[r2SCAN] BiMg2InO6 (space group R3): shear modulus μ = 79 GPa, Young's modulus (Y) = 200 GPa
[r2SCAN] Hf4Os3Zn (space group Im-3m): shear modulus μ = 113 GPa, Young's modulus (Y) = 288 GPa
[PBEsol] YRu2Si2 (space group I4/mmm): shear modulus μ = 83 GPa, Young's modulus (Y) = 213 GPa
[r2SCAN] Pa2HfSiN2 (space group I41/amd): shear modulus μ = 103 GPa, Young's modulus (Y) = 265 GPa
[r2SCAN] Nb2SiS (space group Pmm2): shear modulus μ = 97 GPa, Young's modulus (Y) = 246 GPa
[r2SCAN] KY3ThCoNi2C9 (space group Pmn21): shear modulus μ = 44 GPa, Young's modulus (Y) = 116 GPa
[r2SCAN] Zr9O10 (space group Cm): shear modulus μ = 127 GPa, Young's modulus (Y) = 318 GPa
[r2SCAN] Na3Zn2Al3S8 (space group P-4): shear modulus μ = 17 GPa, Young's modulus (Y) = 45 GPa